Crystal	Space group	Case	Functional	Remark	ΔE_f [eV]
Ag12Zn3Ga	P4/mmm	neutral Ag vacancy (site 3 of 5), 32-atom cell, from the pure elements	DFT (r2SCAN)	-	0.62
SnGeSeTe	P3m1, No. 156	neutral Ge(Te) (site 2 of 3), 48-atom simulation cell, with respect to the elemental phases	PET-MAD-S 1.6 (machine-learned potential)	-	1.37
TiNbMo2	F-43m	neutral Ti-on-Mo antisite (next to 4 Mo and 4 Ti), 32-atom cell, from the pure elements	DFT (PBEsol)	-	0.19
In6PAs5	R3, No. 146	neutral O(i), 24-atom simulation cell, with respect to the elemental phases	DFT-LDA	doubtful: it includes the strain energy of another functional's geometry	-2.01
SnMgO2	Aem2, No. 39	neutral Cu(i), 32-atom simulation cell, with respect to the elemental phases	r2SCAN+D3(BJ)	-	1.93
CdBeSe2	P-4m2, No. 115	neutral Vac(Se), 32-atom simulation cell, with respect to the elemental phases	r2SCAN+rVV10	-	2.68
Ir3Sc5	P-1, No. 2	neutral H(i), 32-atom supercell, Sc-rich conditions	PET-OMAD-S (machine-learned potential)	-	-0.62
Zn4Pt2La	P4_2/mnm, No. 136	neutral Pt(Zn), 28-atom simulation cell, with respect to the elemental phases	PET-OMat-S (machine-learned potential)	-	-0.42